Calculated properties

formula, symmetry, method, result
MgIn2P12N22, Pm, Boltzmann equation in r²SCAN, "share of the lattice thermal conductivity that is tunnelling between modes at 300 K by the Boltzmann equation in r2SCAN 4.97 %; mean width of the phonons, as a share of their frequency, in r2SCAN at 300 K 0.7 %; mean lattice thermal conductivity at 300 K by the Boltzmann equation in r2SCAN 9.40 W/(m K)"
InSbSe, Pm, Boltzmann equation in r²SCAN+rVV10, "share of the lattice thermal conductivity that is tunnelling between modes at 300 K by the Boltzmann equation in r2SCAN 0.87 %; ratio of the best direction's lattice thermal conductivity to the worst's at 300 K by the Boltzmann equation in r2SCAN 8.04; lattice thermal conductivity in its worst direction at 300 K by the Boltzmann equation in r2SCAN 0.87 W/(m K); mean width of the phonons, as a share of their frequency, at 300 K by the Boltzmann equation in r2SCAN 0.94 %; mean lattice thermal conductivity at 300 K by the Boltzmann equation in r2SCAN 3.30 W/(m K)"
ReTe2 (rhenium telluride), P-1, Boltzmann equation in r²SCAN+rVV10, "share of the lattice thermal conductivity that is tunnelling between modes at 300 K by the Boltzmann equation in r2SCAN 0.00 %; ratio of the lattice thermal conductivity in r2SCAN with dispersion forces at 300 K in the best direction to that in the worst 12.5; lattice thermal conductivity in its worst direction at 300 K by the Boltzmann equation in r2SCAN 1.87 W/(m K); mean width of the phonons, as a share of their frequency, in r2SCAN with dispersion forces at 300 K 0.4 %; mean lattice thermal conductivity at 300 K by the Boltzmann equation in r2SCAN 15.30 W/(m K)"
Cs4NiPdSbP3, Imm2, Boltzmann equation in r²SCAN, "share of the lattice thermal conductivity that is tunnelling between modes at 300 K by the Boltzmann equation in r2SCAN 39.40 %; ratio of the best direction's lattice thermal conductivity to the worst's at 300 K by the Boltzmann equation in r2SCAN 1.57; lattice thermal conductivity in its worst direction at 300 K by the Boltzmann equation in r2SCAN 0.22 W/(m K); mean width of the phonons, as a share of their frequency, at 300 K by the Boltzmann equation in r2SCAN 5.03 %; mean lattice thermal conductivity in r2SCAN at 300 K 0.29 W/(m K)"